{"formula": "Ta-Pt-Al-In compound Ta4Pt4AlIn3", "sg": "P-43m", "xc": "LDA", "remark": "doubtful: it includes the strain energy of another functional's geometry", "energy of mixing from TaPtAl and TaPtIn in the F-43m structure [meV/atom]": -0.033}
{"formula": "TiNiSi4 (titanium nickel silicide)", "sg": "C2/m", "case": "point defect Ni_{Ti} (q = 0), supercell size: 36 atoms, reference: pure elements", "xc": "rev-vdW-DF2", "remark": "doubtful: it includes the strain energy of another functional's geometry", "defect formation energy [eV]": 1.82}
{"formula": "Ti4ZnAl11", "sg": "P4mm", "case": "V substituting for Ti (site 1 of 4), 25% V", "xc": "HISS", "density of states within about 0.4 eV of the Fermi level [states/eV per atom]": 0.240}
{"formula": "phosphorus (P)", "case": "point defect Te_{P} in a sheet, 1-in-48 replacement", "xc": "r2SCAN", "lattice constant a [Å]": 3.297, "lattice constant b [Å]": 4.623, "height between the outermost atoms [Å]": 2.887, "mean distance from the doped site to its 3 nearest neighbours [Å]": 2.674, "change in area per atom [%]": -0.034}
{"formula": "K2I3Br", "sg": "C2/m", "xc": "MACE-MPA-0 (machine-learned potential)", "volume [Å³ per atom]": 52.8}
{"formula": "CaCu3SiGe3O12", "sg": "R-3", "xc": "LDA", "remark": "doubtful: it includes the strain energy of another functional's geometry", "energy of mixing from CaCu3Ge4O12 and CaCu3Si4O12 in the Im-3 structure [meV/atom]": 7.271}
{"formula": "Ti2CuH2", "sg": "I4/mmm", "xc": "r2SCAN", "lattice constant a [Å]": 3.134, "lattice constant c [Å]": 10.16, "density [g/cm³]": 5.368, "mean distance to the nearest neighbour [Å]": 2.051, "shortest distance between two atoms [Å]": 1.899}
{"formula": "Ca2MnBr6 (calcium manganese bromide)", "sg": "C2/m", "xc": "rVV10", "lowest optical phonon at the zone centre (negative if imaginary) [cm⁻¹]": 30.04}
{"formula": "TaNb2C3 (tantalum niobium carbide)", "sg": "P4/nmm", "xc": "PET-OMAD-S (machine-learned potential)", "lowest optical phonon at the zone centre (negative if imaginary) [cm⁻¹]": 76.03}
{"formula": "SrFe2P2 (strontium iron phosphide)", "sg": "I4/mmm", "xc": "PBEsol", "density of states within about 0.2 eV of the Fermi level [states/eV per atom]": 0.467}
{"formula": "Cu2ZnSiSe4", "sg": "I-42m", "case": "In substituting for Zn, 1 in 4", "xc": "HSE06", "calculated gap between filled and empty levels [eV]": 0.000}
{"formula": "Ir3PtCu4", "sg": "C2/m", "xc": "HISS", "density of states within about 0.4 eV of the Fermi level [states/eV per atom]": 0.630}
{"formula": "Sr2Ca3IrPd", "sg": "P-1", "xc": "r2SCAN", "energy of formation [eV per atom]": -0.35}
{"formula": "Nb-W-Mo compound NbW3Mo6", "sg": "P2_1/m", "xc": "HSE06", "calculated band gap [eV]": 0.00}
{"formula": "W2TiSiC4", "sg": "P3m1", "xc": "LDA", "remark": "doubtful: it includes the strain energy of another functional's geometry", "energy of formation [eV per atom]": 0.21}
{"formula": "Pt-Au-Ag compound PtAuAg2", "sg": "P-6m2", "case": "(11-20) surface, 8.4 Å thin film", "xc": "MS-PBEl", "density of states within about 0.2 eV of the Fermi level [states/eV per atom]": 0.528}